{"formula": "chalcopyrite-type SnZnP2", "xc": "MS2", "elastic constant C33 [GPa]": 111, "elastic constant C44 [GPa]": 53.9, "elastic constant C66 [GPa]": 53.6}
{"formula": "scheelite-type WBaO4", "xc": "optB86b-vdW", "elastic constant C33 [GPa]": 84.2, "elastic constant C44 [GPa]": 28.3, "elastic constant C66 [GPa]": 36.6}
{"formula": "YGG (Ga5Y3O12)", "measured": "C44 95.5 GPa (garnet)", "xc": "hybrid DFT (HSE06)", "elastic constant C33 [GPa]": 286, "elastic constant C44 [GPa]": 95.3, "elastic constant C66 [GPa]": 95.3}
{"formula": "tetragonal IrEuGe3", "sg": "I4mm, No. 107", "xc": "DFT-PBEsol", "elastic constant C33 [GPa]": 174, "elastic constant C44 [GPa]": 41.8, "elastic constant C66 [GPa]": 45.0}